Calculated properties

compound & space group & system & functional & remark & result \\
\hline
O vacancy next to 2 substitutional N on 2 neighboring O sites, near the interface of amorphous HfO$_2$ on amorphous In$_2$O$_3$ & - & d$_{int}$ = 2.0 Å (in a-HfO$_2$, from interface #1) & hybrid DFT (HSE06) & one site in one model; the defect moves or rebonds away from this site; a nearby site is lower; a lower state of another sort isn't counted; an unsure charge correction; this method missed its lab check & defect level (+6/+2) above E$_V$ of a-In$_2$O$_3$ 1.96 eV \\
In_4 supported on CH$_3$-passivated Si(111), every top-layer Si atom capped by a single CH$_3$ & - & unreacted with the surface & DFT-PBEsol & the same calculation in r2SCAN+rVV10 missed its lab check & energy of the heaped or upright form relative to the flat-lying form 0.03 eV \\
hexagonal GeO$_2$ & - & Hf-F pair (Hf$_\text{Ge}$–F$_\text{O}$), charge 0, spin 1/2, about C1 symmetry, nucleus: Hf with 3 O at 1.90 to 1.93 Å and 1 F at 1.97 Å, part of the defect, 3.17 Å from the atom with the most spin & r²SCAN on HSE06 geometries & this charge is never the stable one; the isotropic part lacks core polarization & ¹⁷⁷Hf isotropic hyperfine parameter a$_{iso}$ 41.9 MHz; axial part (A∥ − A$_{iso}$)/2 of the ¹⁷⁷Hf hyperfine tensor 4.93 MHz \\
the aqueous oxidation of the Ge-Ge bond of Ge(OH)3-GeH3 (a cluster model of germanium) by H2O2 with HCl & - & 3 further explicit waters, etchant at 1 mol/L, its parts already together, multistep oxidation & LC-ωPBE-D3(BJ)/SMD//B3LYP-D4 & this method missed its lab check; the change with temperature is unreliable; a lower path may exist; ωB97M-V's barriers for Ge and SiGe are far above those from measured etch rates & log10(k$_{Eyring}$/s⁻¹) per bond at 80 °C with 1 mol/L pre-associated etchant -11.7 \\
amorphous In-Ga-O with In:Ga = 1:1 & - & In atom (bonded to 6 O at 2.05 to 2.29 Å), defect-free, melt-quenched sample 8 & r²SCAN with semicore states & such values missed their lab check, which had only other elements; a learned potential made the glass & ¹¹⁵In nuclear quadrupole coupling constant (C_Q) 267 MHz \\
TiI4 + CH3CH2OH → Ti(CH3CH2O)I3 + HI (gas-phase protonolysis) & - & - & transition-state theory with Eckart tunneling on r²SCAN-D4//ωB97X-D3(BJ) & the same calculation in ωB97M-V missed its lab check on rates & log10 rate constant (cm3 molecule-1 s-1, 100 °C, high-P limit) -15.5; log10 rate constant (cm3 molecule-1 s-1, 200 °C, high-P limit) -15.2; log10 rate constant (cm3 molecule-1 s-1, 300 °C, high-P limit) -15.0; log10 rate constant (cm3 molecule-1 s-1, 400 °C, high-P limit) -14.9 \\
amorphous In-Ga-Zn oxide (In:Ga:Zn = 3:1:2) & - & O atom (bonded to 1 In, 1 Ga and 2 Zn; 2.94 Å from the defect) at interstitial H (charge +1; as a hydroxyl; nearest metals In at 2.5 Å, Ga at 2.5 Å, In at 2.6 Å, In at 2.7 Å and Zn at 2.8 Å) & DFT (r2SCAN) & not checked against measurements; a learned potential made the glass; without the cell's charged background, about 0.2 eV higher per unit of positive charge; with the core hole its sign may differ & initial-state chemical shift of the O 1s binding energy from its mean in the defect-free film -0.20 eV; O 1s binding energy shift in the initial-state approximation, relative to the same atom without the defect -0.01 eV \\
AlSb & F-43m & vacancy on Sb's site, charge +1, no free-carrier scattering & PBEsol (partly with r²SCAN force constants) + T-matrix and Boltzmann transport & the same calculation in r2SCAN missed its lab check on dopants that give free carriers; the defect's scattering is probably a little low; rough, as it's largely extrapolated to long waves; a lower structure may have been missed; this charge state may not be the stable one; rough, as an atom is too loosely held to be harmonic & κ$_{ph}$ (T = 300 K, n$_{def}$ = 1 × 10²¹ cm⁻³) 3.45 W/m-K \\
ZrSi$_2$ & No. 63 & migration of the Ar interstitial, stable site: Ar in place of Si, Si pushed out, slowest path, the [010] direction & r²SCAN+rVV10 + harmonic transition-state theory on rescaled r²SCAN geometries and vibrations & not checked against measurements; the small cell strains the saddle, raising its energy; one saddle of the network is mostly a move of host atoms, with an assumed prefactor; most of the impurity would be trapped at vacancies, so a measured diffusivity would be lower; reaching this path from the most stable site may cost more & log10 of the diffusion coefficient in m²/s at 100 °C -57.6; log10 of the diffusion coefficient in m²/s at 400 °C -34.9; log10 of the diffusion coefficient in m²/s at 800 °C -24.3; Arrhenius activation energy E$_a$ of diffusion at 400 °C 3.77 eV; log10 of the diffusion pre-exponential factor D$_0$ (m²/s) at 400 °C -6.6 \\
gas-phase formation of Al(SiCl$_3$)(CH$_3$)$_2$ and SiCl$_4$ from Al(CH$_3$)$_2$Cl and Si$_2$Cl$_6$ by silylation & - & - & ωB97M-V//ωB97X-D3(BJ) & - & Eckart transmission coefficient for the highest-energy transition state at 100 °C 1; Eckart transmission coefficient for the highest-energy transition state at 200 °C 1; Eckart transmission coefficient for the highest-energy transition state at 300 °C 1; Eckart transmission coefficient for the highest-energy transition state at 400 °C 1 \\
an O vacancy with added H near the interface of Al2O3 on Ga-terminated GaAs(001) & - & 0.1 Å into the amorphous Al2O3 from interface 1, the upper cation-terminated (001) face of GaAs against Al2O3 & hybrid DFT (HSE06) & one site in one model; this method missed its lab check & Fermi level position above the GaAs VBM where the stable charge state changes between +1 and -1 1.14 eV \\
amorphous In-Ga-Zn oxide (In:Ga:Zn = 1:4:1) & - & O atom (of a hydroxyl; neighbours Ga at 1.87 Å (which has 4 O), Ga at 2.15 Å (5 O), In at 2.34 Å (6 O); H at 0.995 Å; 1.0 Å from the defect) at interstitial H (charge +1; as a hydroxyl; nearest metals Ga at 2.2 Å, Zn at 2.4 Å, Ga at 2.7 Å, In at 2.8 Å and In at 2.9 Å) & LAK on r²SCAN geometries & such values missed their lab check; a learned potential made the glass; the sign means little, as η is near 1 & ¹⁷O C_Q -4.35 MHz; EFG tensor asymmetry 0.97 \\
organosilicate glass (SiCOH) with one methyl group to each Si (modelled as Si22C22O33H66) & - & reaction Si-O + CH3OH → Si-OCH3 + H-O of one molecule with one Si-O bond, at one 1.63 Å bond picked for a low transition state, with the attacked Si bonded to 3 O and 1 C, and the leaving O to 2 Si at an angle of 132° to the bond & PBE0-D3(BJ) on r²SCAN+rVV10 geometries & barely checked against measurements; the glass is a bond-switching model; probably about 0.2 eV too low, to judge by coupled cluster on molecules; the highest of 2 saddles & E$_{TS}$ (vs. free gas + empty glass) 1.08 eV; transition-state energy above the molecule's lowest state beside the bond 1.58 eV \\
NiCl$_2$ adsorbed on the H-precovered (12.8 nm⁻²), Al/Ni-terminated NiAl(110) surface & - & slab cell with a surface area of 0.94 nm² & rev-vdW-DF2 & the layer rearranges into a higher form than its reference, and a lower one may exist & nearest-neighbour Ni_ads–Al_surf distance 2.37 Å; shortest bond from adsorbate Ni to surface Ni 2.48 Å; nearest-neighbour Cl_ads–Al_surf distance 2.35 Å; longest Ni–Cl bond in the adsorbed species 2.31 Å \\
the reaction HCOOH* → CHOH* + O* on Ir(111) precovered with 3.1 acac per nm² & - & 1.61 nm² cell, acac: acetylacetonate & optB88-vdW//rev-vdW-DF2 & the same calculation in rev-vdW-DF2 missed its lab check on clean surfaces' barriers; the layer has a lower arrangement that the search missed; counts from the reactant's rearranged layer; the top may be too high, as its layer is in a higher form than the reactant's; the search may have missed a lower arrangement of the layer; it binds differently on the clean surface; the clean surface's cell may differ in width & transition-state energy relative to that on the clean surface, both referenced to the gas phase 0.95 eV \\
Ge–Si bond oxidation by aqueous H$_2$O$_2$/HCl in the Ge(SiH$_3$)$_2$(OH)-SiH$_3$ cluster model of SiGe & - & 3 extra waters included explicitly, relative to the preassociated etchant at 1 M, multistep oxidation path & ωB97M-V/SMD//B3LYP-D4 & this method missed its lab check; the change with temperature is unreliable; ωB97M-V's barriers for Ge and SiGe are far above those from measured etch rates & largest free energy barrier at 80 °C measured from the reactants or any preceding minimum 92.4 kJ/mol; log10(k$_{Eyring}$/s⁻¹) per bond at 80 °C with 1 mol/L pre-associated etchant -0.8 \\
uncovered (0001) face of titanium & - & surface Ti atom (bonded to H and 9 Ti, and to Si of the adsorbate; 0.1 Å above the adsorbate-free surface's top heavy atom) beside the adsorbed product of the step SiH4 → SiH3* + H*, surface coverage 0.84 nm⁻² & PBEsol ΔSCF on r²SCAN+rVV10 geometries & its lab check passed, but had no case like this; the product may have lower forms & Ti 2p3/2 core-level binding energy relative to E$_F$ (calibrated against one experimental peak) 453.61 eV; XPS chemical shift of Ti 2p3/2 from the substrate component -0.13 eV \\
Si(NH$_2$)(OH)$_2$-NH$_2$ + HO$_2$⁻ (O-O intact) in aqueous solution, Si-N bond cleavage (silicon nitride cluster model) & - & 3 additional explicit water molecules, 1 M etchant, associative mechanism & ωB97M-V/SMD//B3LYP-D4 & this method missed its lab check & ΔE$_{elec}$ of the reactant complex vs. separated reactants -58.8 kJ/mol; relative electronic energy of TS1 (Si–O bond forming, separated reactants = 0) -24.5 kJ/mol; electronic energy of formation of the first intermediate (adduct) from the isolated reactants -60.2 kJ/mol; relative electronic energy of TS2 (2 H transfers, separated reactants as zero) -32.5 kJ/mol; E$_{el}$(INT2, adduct) − E$_{el}$(separated reactants) -72.2 kJ/mol; electronic energy of the third transition state (Si–N bond breaking) with respect to the separated reactants -57.1 kJ/mol \\
O_i near the a-Al$_2$O$_3$/a-InGaZnO$_4$ interface & - & 4.4 Å inside a-InGaZnO$_4$ from interface 1, coordinated by 2 O (q = +2) or by 2 Ga and 1 Zn (q = -2), E$_F$ = E$_V$ of a-InGaZnO$_4$, O$_2$ molecule reference & DFT (r2SCAN) & one site in one model; includes a wider rearrangement of the stack; the defect moves or rebonds away from this site; not converged with the cell's size; not checked against measurements & E$_{form}$(q = -2) 2.11 eV \\
hexagonal La$_2$O$_3$ & No. 164 & H-Sr pair (H$_\text{i}$–Sr$_\text{La}$), charge -1, spin 1/2, about Cs symmetry, nucleus: Sr with 7 O at 2.44 to 2.87 Å and 1 H at 2.71 Å, part of the defect, 2.71 Å from the atom with the most spin & PBEsol on HSE06 geometries & this charge is never the stable one & C$_Q$(⁸⁷Sr) 49.1 MHz; local spin population from Voronoi analysis -0.001 electrons \\
ordered inverse spinel Zn$_2$SnO$_4$ & No. 91 & substitutional W impurity at the Sn site (W$_\text{Sn}$) & r²SCAN with HSE06 band edges + a polaron self-interaction correction & such peaks were too low in GaN & photoluminescence peak energy for radiative recombination of a valence-band hole with the defect in charge state +1 1.48 eV \\
(110)-oriented germanium in which every top surface atom carries one F atom & - & etch step (*Ge)(*GeF)GeF2 + HF(g) → (*GeF)GeF3 + *GeH (HF breaking the Ge-Ge back bond; once the site has reacted with 1 F2), A$_{cell}$ = 1.36 nm² & HSE06-D3(BJ)//r²SCAN+rVV10 & r2SCAN+rVV10 missed its lab check on barriers & intrinsic activation barrier (referenced to the adsorbed reactants) 1.32 eV; barrier height relative to the separated reactants 0.99 eV; E$_a$,rev 1.20 eV \\
amorphous Ga-Zn-O with Ga:Zn = 1:5 & - & Ga atom (neighbours O at 1.84, 1.85 and 1.86 Å; H at 1.62 Å; nearest metal Zn at 3.02 Å; 1.62 Å from the defect) at an O vacancy holding two H (charge +2; as one H on metal and a hydroxyl; the missing O was bonded to 2 Ga and 1 Zn; nearest metals Ga at 1.7 Å, Zn at 2.0 Å, Ga at 2.9 Å, Zn at 3.0 Å and Ga at 3.3 Å) & DFT (r2SCAN) & such values missed their lab check; a learned potential made the glass & C_Q (e²qQ/h) of ⁷¹Ga 7.9 MHz; EFG tensor asymmetry 0.66 \\
luzonite-type Ga$_{0.75}$Al$_{0.25}$As & - & substitutional Ge impurity at the As site (Ge$_\text{As}$), alloy with an ordered atomic arrangement & DD-RSH-CAM & - & nearest-neighbour Ge–Ga distance, charge state 0 2.43 Å; off-centre displacement of the Ge atom at charge 0 0.07 Å \\